Computed values

crystal	space group	functional	result
triclinic ordered Cs0.25Rb0.75HSe	P1, triclinic	PBEsol	mean nearest-neighbour (NN) distance of rubidium for a coordination number of 10 3.458 angstrom
monoclinic Ti2AgAl3	P2/m, monoclinic	SOGGA	average volume per atom 15.7 Å^3/atom